Calculated properties

Q: What does r2SCAN's bands fitted to HSE06's (with spin-orbit coupling) give for Cu2CdSiTe2Se2 (space group Fmm2)?
A: The band-gap energy of the bands employed, from HSE06 with spin-orbit coupling (SOC) is 1.08 eV.